Computed values

| formula | symmetry | functional | heat of formation [eV atom⁻¹] |
|---|---|---|---|
| Rb$_{2}$Br$_{3}$ClF$_{2}$ | #129 | r²SCAN | -1.50 |
| Fr$_{2}$HfCl$_{6}$ | #225 | r²SCAN | -2.31 |
| CaSn$_{2}$Br$_{6}$ | #162 | r²SCAN+rVV10 | -1.26 |
| Na$_{2}$LiNbO$_{4}$ | #13 | r²SCAN | -2.49 |